formula; symmetry; system; method; remark; result
trigonal La3 S6 Y1; #156; biaxial ε_∥ = -1.5%, (11-20) plane; PBEsol; -; volume 24.5 Å³ per atom
trigonal C3 Nb1 Ti2 W3; #156; at the lattice parameters of NbW3Mo2C3; r2SCAN; -; density of states within about 0.2 eV of the Fermi level 0.386 states/eV per atom
TeS2; R-3m; -3% biaxial strain in the (0001) plane; HSE06+D3; -; volume 24.1 Å³ per atom
tetragonal ordered Hf0.5Ti0.5SiO4; #119; -; PBEsol; without LO-TO splitting; highest zone-center phonon 1050 cm⁻¹
tetragonal Cu6 Ta1 V1 Zn4; #139; -; MACE-MPA-0 (machine-learned potential); -; volume 13.2 Å³ per atom
spinel GeSi2N4; -; under 2.5 GPa pressure; HSE06; -; calculated band gap 4.80 eV
tetragonal Nb1 Ta2 W3; #123; -; r2SCAN; -; volume 16.8 Å³ per atom
tetragonal Cu4 Sn1; #87; biaxially strained by +1.6% in the (001) plane, cell otherwise fixed; PBEsol; without LO-TO splitting; highest zone-center phonon 189 cm⁻¹
rhombohedral Bi1 F1 O1; #166; -; MACE-MPA-0+D3(BJ) (machine-learned potential); -; lowest optical phonon at the zone centre (negative if imaginary) 51.60 cm⁻¹
trigonal Ge1 I1 K1 O6; #149; -; MS0; -; volume 14.9 Å³ per atom
TiHfSb; I4mm; -; r2SCAN; -; phonon-limited resistivity at 300 K 60.3 μΩ cm
tetragonal Br2 Cl1 Cs2 I1 Pb1; #107; -; PET-OMAD-S (machine-learned potential); doubtful: the cell and its end members may not have kept one structure; energy of mixing from Cs2PbBr3I and Cs2PbCl3I in the I4mm structure 11.59 meV/atom